rev-vdW-DF2//r2SCAN+rVV10 run on α-quartz SiO2(10-10) with 7.6 vicinal silanols per nm², etch step (*O)3Si(OH) + HF(g) + NH3(g) → (*O)2SiF(OH) + *OH + NH3(g) (HF breaking the Si-O back bond, with NH3 as the proton's relay), 1.31 nm² cell (remark: r2SCAN+rVV10 missed its lab check on barriers; a better way to the gas may need less; a higher saddle may lie on the way; a proton is already shared or passed in the adsorbed state) finished: overall energy barrier (largest increase from any state to a subsequent one, including desorption) = 2.29 eV
HISS run on ordered Hf₀.₅Zr₀.₅O₂ [Pc, No. 7], Ta at the Hf position (Ta_Hf), total magnetization (μB): 0 for q = +1, 1 for q = 0 (remark: such values missed their lab check) finished: ΔE_rel at q = +1, initial geometry q = 0 = 1.03 eV, Huang-Rhys parameter for charge state +1, from the relaxed geometry of charge state 0 = 18, effective vibrational quantum ħΩ at charge +1 along the generalized coordinate Q between charge states +1 and 0 = 52 meV, ΔE_rel at q = 0, initial geometry q = +1 = 0.99 eV, Huang-Rhys parameter for charge state 0, from the relaxed geometry of charge state +1 = 17, effective vibrational quantum ħΩ at charge 0 along the generalized coordinate Q between charge states +1 and 0 = 50 meV
ωB97M-V//ωB97X-D3(BJ) run on gas-phase DEA channel YCl₃(py) + e⁻ → Cl⁻ + YCl₂(py), py: pyridine (remark: not checked against measurements) finished: thermochemical reaction threshold ΔE(0 K) = 1.64 eV
HSE06+D3(BJ) run on near-interfacial H_i defect in the a-HfO₂/single-layer WS₂ heterostructure, 0.4 Å on the monolayer WS₂ side of interface 2, bonded to 1 oxygen at charge +1 but to 1 hafnium at charge -1 (remark: one site in one model; one charge is only metastable; this method missed its lab check) finished: defect level (+1/0) above the valence band edge of monolayer WS₂ = 4.19 eV, E_CBM(monolayer WS₂) − ε(+1/0) = -2.12 eV, +1/0 trap level above the valence band edge of amorphous HfO₂ = 5.54 eV, CTL (+1/0) depth below the a-HfO₂ CBM = 0.02 eV, defect level (+1/-1) above the valence band edge of monolayer WS₂ = 2.72 eV, E_CBM(monolayer WS₂) − ε(+1/-1) = -0.65 eV
HSE06 run on rocksalt PbSe, P at the Pb position (P_Pb) (remark: this method missed its lab check) finished: highest stable defect charge state = 1 e, minimum stable charge q_min = 0.00 e
LAK + Landauer transport run on Ag impurity in a Σ7 [-111](321) symmetric tilt boundary of BCC Mo, replacing Mo, 2.69 solute atoms per nm² (remark: the same calculation in r2SCAN missed its lab check on pure metals' clean boundaries; the solute changed the boundary's structure; may not be converged) finished: impurity-induced excess boundary resistance (resistance × area) = 0.14 fΩ m², resistance-area product = 0.942 fΩ m², mean electron reflection probability = 51.9 %, Landauer conductance per unit area = 0.5510 ×10¹⁵ S/m²
r2SCAN ΔSCF on r2SCAN+rVV10 geometries run on bare (0001) face of beta-Si₃N₄, surface Si atom (bonded to 3 N, and to C of the adsorbate; 0.2 Å below the adsorbate-free surface's top heavy atom; one of 2 alike) beside reacted AlMe2(OiPr) (split into Al (on N), 2 × CH3 (on Si) and C3H7O (on Si)), surface coverage 0.67 nm⁻² (remark: its lab check passed, but had no case like this; the surface is metastable, as it has a lower form; other products may be lower) finished: E_B(Si 2p3/2) (adsorbate-free surface E_vac = 0, calibrated to one experimental line) = 106.93 eV, E_B(Si 2p3/2) − E_B(substrate Si 2p3/2) = 0.12 eV, Si 2p3/2 XPS shift due to initial-state effects, measured from the substrate's own peak = 0.07 eV, final-state relaxation term in BE(Si 2p3/2) − BE(substrate Si 2p3/2) = 0.05 eV
r2SCAN run on cubic CeO₂, C at the O position (C_O) finished: unpaired electron count at charge +6 = 0.0, unpaired electron count at charge +4 = 0.0, unpaired electron count at charge +1 = 1, unpaired electron count at charge -2 = 0.0
LAK on r2SCAN geometries run on amorphous Ga2O3, O atom (bonded to 3 Ga at 1.82 to 2.09 Å) (the higher in coupling of 2 such), defect-free, quenched sample 6 (remark: such values missed their lab check; a learned potential made the glass) finished: C_Q(¹⁷O) = 5.22 MHz
transition-state theory on rev-vdW-DF2//r2SCAN+rVV10 run on (2×1) Ge(100) with one hydrogen atom chemisorbed on each atom of the surface dimers, etch step (*Ge)2GeI2 + HI(g) → (*Ge)GeI3 + *GeH (HI breaking the Ge-Ge back bond; once the site has reacted with 1 HI), 1.28 nm² surface cell (remark: r2SCAN+rVV10 missed its lab check on barriers; a lower path may exist) finished: log10 reaction rate (s⁻¹ per free site, from gas, 1 Torr, 25 °C) = -10.8, log10 reaction rate (s⁻¹ per free site, from gas, 1 Torr, 250 °C) = -4.9, log10 reaction rate (s⁻¹ per free site, from gas, 1 Torr, 600 °C) = -1.6, base-10 logarithm of the first-order rate constant in s⁻¹ for reaction of the adsorbed reactant at 25 °C = -5.2, base-10 logarithm of the first-order rate constant in s⁻¹ for reaction of the adsorbed reactant at 250 °C = 2.3, base-10 logarithm of the first-order rate constant in s⁻¹ for reaction of the adsorbed reactant at 600 °C = 6.3
HISS run on diamond cubic Si [Fd-3m], Zn on Si's site next to interstitial Co, net spin 0 μB at charge +1 and 1 μB at charge 0 (remark: may be a broken-symmetry spin state; the spin is unsure; from an extrapolated curve; such barriers missed their lab check, and real ones can be far lower) finished: classical barrier to electron trapping by the defect in charge state +1, from configuration-coordinate curves = 1.52 eV, hole capture barrier E_b (classical, CCD, initial charge state q = 0) = 0.01 eV
r2SCAN run on interstitial O near the interface of SiO2 on 4H-SiC(11-20), 0.6 Å into the amorphous SiO2 from interface 1, bonded to 2 Si at charge +2, bonded to 2 Si at charge -2 (remark: one site in one model; its rebonding leaves an atom further out short of a bond; the defect moves or rebonds away from this site; its depth differs with its charge; the same calculation in HSE06 missed its lab check) finished: effective electron correlation energy, U_eff, of the defect in charge state 0 = 1.75 eV
HSE06 run on baddeleyite-type HfO₂, vacancy on the Hf sublattice adjacent to W at the Hf position (V_Hf–W_Hf), total magnetization (μB): 1 for q = +1, 0 for q = 0, metastable minimum for q = 0 (remark: one charge is never the lowest (negative U); the host also self-traps holes; from an extrapolated curve; such barriers missed their lab check, and real ones can be far lower) finished: hole capture barrier E_b (classical, CCD, initial charge state q = 0) = 0.03 eV
r2SCAN with HSE06 band edges run on HfSiO4 [I41/amd], N on O's site, with the pure elements as reservoirs (remark: not checked against measurements) finished: E_form (E_F at midgap) = 4.33 eV, thermodynamically stable charge state at E_F = E_VBM + E_g/2 = -1 e
harmonic transition-state theory on RPBE//rev-vdW-DF2 run on AlH(CH₃)₂I* + Cu* → Al(CH₃)₂I* + CuH* on θ-CuAl₂(101) with mixed Al/Cu termination (remark: an adsorbate has partly split; further bonds break past the saddle) finished: log10 of the reverse rate constant in s⁻¹ at 300 °C, per site at unit coverages = 11.2
PW6B95-D3(BJ)//ωB97X-D3(BJ) run on the gas-phase ligand exchange Al(CH3)2Cl + GeH4 → AlH(CH3)Cl + GeH3CH3 (remark: not checked against measurements) finished: H(TS) − H(separated reactants) at 298 K on the singlet (S = 0) surface = 110.5 kJ mol⁻¹
r2SCAN+rVV10 with HSE06 band edges run on MgZnSe2 [P-4m2], Pd on Zn's site, an ordered alloy (remark: less sure for a partly filled d or f shell; a charge may not be stable; the host's gap may be too narrow) finished: ε(2-/1-) − E_v = 2.75 eV, E_c − ε(2-/1-) = 0.19 eV
ωB97X-D3(BJ) run on gaseous Mn(SiH3)Cp finished: molecular dipole moment = 2.88 D
r2SCAN molecular dynamics run on Cl/Si₀.₅Ge₀.₅(100)-(2×1) at a coverage of 1 Cl per dimer atom, one impact of a neutral 50 eV Ar atom, incident along the surface normal, on a trajectory passing 1.58 Å from the Cl atom 1.9 Å above the top and 1.82 Å from the Si atom 2.5 Å below the top, substrate at 0 K (remark: the slab is thin for this impact; one trajectory, not a mean) finished: maximum depth d_max of Ar below the topmost host atom (negative above it) = 5.55 angstrom
HSE06 ΔSCF on r2SCAN+rVV10 geometries run on bare AlN(10-10), F atom (bonded to Al of the surface; the lower in binding energy of 2 such; one of 2 alike) of reacted hexafluorobutadiene (split into 3 × F (on Al) and C4F3 (on Al and N)), coverage 1.08 per nm² (remark: not checked against measurements; other products may be lower) finished: core-level F 1s binding-energy shift (relative to F bonded to C in gaseous C4F6, a weighted mean over 6 such atoms) = -5.61 eV
LAK on r2SCAN geometries run on P-4m2 GaAlAs₂ doped with 1.4×10²¹ cm⁻³ Cd (12.5% of the Ga sites), ordered alloy, periodically repeated neutral dopants, lattice constants fixed at the undoped r2SCAN values, no SOC (remark: the same calculation in HSE06 missed its lab check; the mass is rough, as the band is strongly mixed) finished: optical m* for p-type carriers = 0.564 m_e, Drude plasma frequency = 1.83 eV
ωB97M-V//ωB97X-D3(BJ) run on gas-phase ligand exchange between MoOF₄ and SiCl₄ to form MoOClF₃ and SiCl₃F finished: Eckart κ(T) for the highest transition state at T = 100 °C = 1, Eckart κ(T) for the highest transition state at T = 200 °C = 1, Eckart κ(T) for the highest transition state at T = 300 °C = 1, Eckart κ(T) for the highest transition state at T = 400 °C = 1
LAK on r2SCAN geometries run on amorphous In-Ga-Zn oxide (In:Ga:Zn = 1:1:2), O atom (bonded to 2 In and 2 Zn; 2.94 Å from the defect) at an O vacancy (charge +2; the missing O was bonded to 4 In; nearest metals In at 2.3 Å, In at 2.4 Å, In at 2.4 Å, Zn at 2.8 Å and In at 3.3 Å) (remark: such values missed their lab check; a learned potential made the glass; includes a lasting rearrangement of the glass) finished: C_Q(¹⁷O) = -2.84 MHz
r2SCAN with HSE06 band edges run on ferroelectric LiNbO₃, Fe at the Li position (Fe_Li) (remark: less sure for a partly filled d or f shell; a charge may not be stable; the host's gap is unsure; this method missed its lab check) finished: ε(0/1+) − E_v = 4.28 eV, E_c − ε(0/1+) = 0.75 eV, ε(1-/0) − E_v = 4.48 eV, E_c − ε(1-/0) = 0.55 eV
LAK on r2SCAN geometries run on indium gallium oxide (amorphous, 3 In per 1 Ga), In atom (bonded to 6 O; 3.62 Å from the defect) at interstitial H (charge +1; as a hydroxyl; nearest metals In at 2.5 Å, In at 2.7 Å, In at 2.9 Å, In at 3.0 Å and In at 3.1 Å) (remark: such values missed their lab check, which had only other elements; a learned potential made the glass) finished: C_Q (e²qQ/h) of ¹¹⁵In = 156 MHz
RPBE on r2SCAN+rVV10 geometries run on ferroelectric orthorhombic (Pca2_1) Hf₀.₅Zr₀.₅O₂(111) sandwiched between short-circuited Pt(111) electrodes, 6 cation planes thick, ordered alloy, fcc Pt strained to fit the film, abrupt single-domain model, polarization counted from cubic fluorite, with 1/2 O removed for each outermost cation at its top interface, polarized away from the top interface (remark: not checked against measurements; an electrode reconstructed in the reference capacitor; includes any change in the interface's reconstruction) finished: relative formation energy ΔE_f (stoichiometric interface as zero, O₂ reservoir at 0 K, uncorrected) = 2.21 eV per O removed
binary-encounter-Bethe (BEB) theory on G0W0 levels//ωB97X-D3(BJ) run on gaseous Cu(OMe)2, name: dimethoxocopper (remark: not checked against measurements) finished: total cross section for ionization by electron impact at 70 eV = 12.8 Å², total cross section for ionization by electron impact at 100 eV = 13.1 Å², total cross section for ionization by electron impact at 200 eV = 11.5 Å², total cross section for ionization by electron impact at 500 eV = 7.45 Å², total cross section for ionization by electron impact at 1000 eV = 4.75 Å²
ωB97M-V/SMD//B3LYP-D4 with 12 explicit outer waters plus a DLPNO-CCSD(T) correction found without them run on the aqueous equilibrium [Pb(C3H4N2)(H2O)3]²⁺ + C3H4N2 ⇌ [Pb(C3H4N2)2(H2O)2]²⁺ + H2O, ligand, in any protonation state: imidazole (remark: the same calculation in ωB97M-V/SMD missed its lab check; the method's mean absolute error on like measurements is 2.3 log units) finished: log₁₀ K_bind (25 °C) = 0.9
ωB97M-V/SMD//B3LYP-D4 run on F⁻-induced rupture of the Si–Si bond in the model silicon cluster SiH₂F-SiH₃ in water with NH₄⁺ present, associative route in 1 M pre-associated etchant with 3 extra explicit solvent waters, an alternative to the lowest-lying route located (remark: this method missed its lab check; rough, as a constrained structure stands in for a saddle) finished: Δ‡G at 25 °C (greatest increase from the reactants or any preceding local minimum) = 65.1 kJ mol⁻¹
HISS run on sapphire (Al₂O₃), As at the Al position (As_Al), total magnetization (μB): 0 for q = 0, 1 for q = -1 (remark: such values missed their lab check) finished: ΔE_rel at q = 0, initial geometry q = -1 = 2.18 eV, Huang-Rhys parameter for charge state 0, from the relaxed geometry of charge state -1 = 66, effective vibrational quantum ħΩ at charge 0 along the generalized coordinate Q between charge states 0 and -1 = 29 meV, ΔE_rel at q = -1, initial geometry q = 0 = 2.86 eV, Huang-Rhys parameter for charge state -1, from the relaxed geometry of charge state 0 = 98, effective vibrational quantum ħΩ at charge -1 along the generalized coordinate Q between charge states 0 and -1 = 26 meV
r2SCAN with HSE06 band edges run on ordered Mg₀.₅Zn₀.₅O [Pmc2₁, No. 26], Pt at the Mg position (Pt_Mg), ordered structure, atoms exchanged with the bulk elements (remark: not checked against measurements) finished: E_form (E_F at midgap) = 7.54 eV, thermodynamically stable charge state at E_F = E_VBM + E_g/2 = 1 e
r2SCAN+rVV10 run on non-crystalline LaAlO₃, reaction La-O + HCl → La-Cl + H-O of one molecule with one La-O bond, one 2.67 Å bond taken as typical, La (attacked, 7 O neighbours) and O (leaving, 1 Al and 3 La neighbours at 100°, 102° and 103° to the bond), bare site before the molecule comes (remark: a learned potential made the glass) finished: attacked-La Bader charge = 2.15 e, atoms-in-molecules (AIM) net charge of the leaving oxygen = -1.54 e